Computed values

trigonal Ba2CaNb3O9 (P-3m1, #164) by r²SCAN => E_form -3.12 eV per atom